| Crystal | Space group | Theory | Lowest zone-center optical phonon frequency (negative if imaginary) [cm^-1] |
|---|---|---|---|
| orthorhombic Ti2Co3Al | Cmmm, #65 | PET-OMat-S (machine-learned potential) | 145.9 |